Computed values

compound; method; Schottky barrier height for electrons [eV]; decimal logarithm of the density of states at the middle of the band gap [per eV and cm²]; ideal work of separation [J m⁻²]
platinum on the hydrogen-covered (110) surface of germanium; LDA; 0.608; 14.60; 3.44
Ti–Si–GaP(110) junction with 3 atomic planes of Si; LDA; 1.60; 13.34; 3.32
Al/H/2-layer GaP/Si(110) stack; LDA; 0.438; 13.29; 0.477
Rh–MgSe–GaAs(110) heterostructure with 1 atomic planes of MgSe; PBE; 1.25; 13.87; 0.995